WCuO4 [P-1] / r2SCAN+U / E_form: -1.69 eV atom⁻¹
Ta2Ti2Zn2CaO12 [R-3] / HSE06 / theoretical bandgap: 5.36 eV
Mn2BaTe6 [I4/mmm] / r2SCAN+rVV10, for the best-conducting or the mean polarisation / lowest plasmon energy (best-conducting or mean polarization): 2.38 eV
BaGeSi [Pnma] / r2SCAN / E_form: -0.53 eV atom⁻¹